Sc4CN [#12], (010) surface plane, 6.5 Å film; DFT-PBEsol; γ_surf: 1.93 J m-2
NbTaTi3 [#12], (110) surface plane, 9.6 Å film; DFT (r2SCAN); γ_surf: 2.20 J m-2